{"compound": "CdZn3SeS2Te", "space_group": "Imm2, No. 44", "method": "DFT-HSE06", "alloy formation enthalpy from the Imm2 parent compounds CdZn3Se3Te and CdZn3S3Te [meV per atom]": 0.700}